DFT results

r2SCAN meta-GGA gives fersmite (calcium metaniobate) an average Bader volume per Ca atom of 11.5 Å^3, an average Bader volume per Nb atom of 9.4 Å^3 and an average Bader volume per O atom of 13.8 Å^3.

r2SCAN+rVV10 gives C10H2F4 (P21/c) an average Bader volume per C atom of 11.0 Å^3, an average Bader volume per H atom of 5.1 Å^3 and an average Bader volume per F atom of 14.8 Å^3.

r2SCAN meta-GGA predicts that Ca2MgSn (Fm-3m, no. 225) has an average Bader volume per Ca atom of 16.2 Å^3, an average Bader volume per Mg atom of 28.8 Å^3 and an average Bader volume per Sn atom of 52.5 Å^3.

r2SCAN meta-GGA predicts that Ag4SbS4 (Cmcm) has an average Bader volume per Ag atom of 21.0 Å^3, an average Bader volume per Sb atom of 23.0 Å^3 and an average Bader volume per S atom of 25.0 Å^3.

r2SCAN meta-GGA gives Ba6Tc2ON6 (R-3, no. 148) an average Bader volume per Ba atom of 26.5 Å^3, an average Bader volume per Tc atom of 21.1 Å^3, an average Bader volume per O atom of 15.8 Å^3 and an average Bader volume per N atom of 17.7 Å^3.

r2SCAN meta-GGA gives V2Cr4Al3C3 (C2/c, no. 15) an average Bader volume per V atom of 10.1 Å^3, an average Bader volume per Cr atom of 11.2 Å^3, an average Bader volume per Al atom of 14.5 Å^3 and an average Bader volume per C atom of 9.7 Å^3.

r2SCAN meta-GGA predicts that Cu7Si (Fm-3m, no. 225) has an average Bader volume per Cu atom of 11.3 Å^3 and an average Bader volume per Si atom of 13.3 Å^3.

r2SCAN+rVV10 predicts that C5H5CuN6O (P2_1/c, no. 14) has an average Bader volume per Cu atom of 13.0 Å^3, an average Bader volume per C atom of 8.3 Å^3, an average Bader volume per O atom of 17.4 Å^3, an average Bader volume per N atom of 14.1 Å^3 and an average Bader volume per H atom of 4.4 Å^3.